First-principles data

## Zr4SiAs (Pmc21)
DFT-r2SCAN results
density: 6.52 g/cm³
energy relative to the most stable decomposition products: 68 meV atom⁻¹
E_coh: 5.91 eV per atom
DOS at the Fermi level: 0.74 per eV per atom

## zinc-blende AlAs (F-43m)
G0W0 with spin-orbit coupling results
theoretical band gap E_g: 2.35 eV
measured: band gap 2.2 eV (298 K)

## Li3Cu2O4 (C2/m), (201) surface
DFT-r2SCAN results
E_ads(H) from r2SCAN: -1.22 eV
E_ads(S) from r2SCAN: 1.15 eV
r2SCAN adsorption energy of H relative to that of S: -2.36 eV

## Bi14PdBr16 (P-1)
r2SCAN+rVV10 results
density: 6.70 g/cm³
energy relative to the most stable decomposition products: 17 meV atom⁻¹
E_coh: 2.62 eV per atom

## CdAs2 (P43212)
DFT-r2SCAN results
magnetization M: 0.00 μB per atom

## HfTiRe (Imma)
DFT-r2SCAN results
formation enthalpy: -0.37 eV per atom

## zirconium aluminum sulfide Zr4Al2S (R-3m, no. 166), (01-15)-oriented surface
DFT-r2SCAN results
remark: on (01−15), next to Zr
dissociation barrier of adsorbed H2 (r2SCAN): 0.04 eV
r2SCAN TS energy for H2 dissociation relative to the gas-phase molecule and clean surface: -0.20 eV
r2SCAN energy of H2 fragments coadsorbed on neighboring sites: -2.69 eV

## Pr2TeS (R3m), (01-12) surface
DFT-r2SCAN results
remark: on the Pr side of (01−12), next to Pr
dissociation barrier of adsorbed H2 (r2SCAN): 0.11 eV
r2SCAN energy of H2 fragments coadsorbed on neighboring sites: -1.41 eV
r2SCAN TS energy for H2 dissociation relative to the gas-phase molecule and clean surface: -0.14 eV

## titanium nickel silicide Ti2Ni3Si (P63/mmc, no. 194), (10-12)-oriented surface, slab: large
DFT-r2SCAN results
E_ads(O) from r2SCAN: -1.757 eV

## TcCd8Zn7Si16P32 (C2, no. 5)
DFT-r2SCAN results
formation enthalpy: -0.30 eV per atom

## SmRh2Pt intermetallic (R-3m, no. 166)
DFT-r2SCAN results
remark: 4f levels left out
theoretical band gap E_g: 0.00 eV

## scandium indium oxide Sc2In4O9 (P-3c1, no. 165), N interstitial defect
the study of a defect (r2SCAN, against HSE06's band edges) results
defect formation energy for a midgap Fermi level, minimized over the allowed atomic chemical potentials: 5.46 eV
energy to form the interstitial from its elemental reservoir at a mid-gap Fermi level: 4.43 eV